Simulation summary

Task: estimate the DFT-r2SCAN result for LiBaSb in F-43m.
Answer: net magnetization 0.00 μB per atom

Task: estimate the r2SCAN+U result for F4LiMo in C2221.
Answer: net magnetization 0.00 μB per atom

Task: estimate the DFT-r2SCAN result for AcNb2O8Y in I-4.
Answer: net magnetization 0.00 μB per atom

Q: What does DFT-r2SCAN give for CCaO3-IIIb?
A: The net magnetization is 0.00 μB per atom.

Q: What does r2SCAN+rVV10 give for AsLa2RbS2 in P-3m1?
A: The net magnetization is 0.00 μB per atom.

Task: estimate the DFT-PBE result for BrZr in C2/m.
Answer: net magnetization 0.00 μB per atom

Q: What does DFT-r2SCAN give for CsSb2F7 in Fmm2?
A: The net magnetization is 0.00 μB per atom.

Q: What does r2SCAN+rVV10 give for ordered Cs0.5Na2.5As in P-3m1?
A: The net magnetization is 0.00 μB per atom.

Task: estimate the DFT-PBE result for AsScY in P4/nmm.
Answer: net magnetization 0.00 μB per atom

Task: estimate the DFT-r2SCAN result for Ba3Pd2O5 in Immm.
Answer: net magnetization 0.00 μB per atom

Q: What does r2SCAN+rVV10 give for TlPF6 in R-3m?
A: The net magnetization is 0.00 μB per atom.

Q: What does r2SCAN+rVV10 give for Cl2ITe6 in Cm?
A: The net magnetization is 0.00 μB per atom.

Task: estimate the DFT-r2SCAN result for Hg in I4/mcm.
Answer: net magnetization 0.00 μB per atom

Task: estimate the DFT-r2SCAN result for Fe2NaO6Ti in C2 (remark: the magnetic order is undecided).
Answer: net magnetization 0.70 μB per atom

Task: estimate the r2SCAN+U result for Mn5O8 in Imm2 (remark: the magnetic order is undecided).
Answer: net magnetization 0.69 μB per atom

Task: estimate the PBE+U result for NaCrCl3 in Cc.
Answer: net magnetization 0.80 μB per atom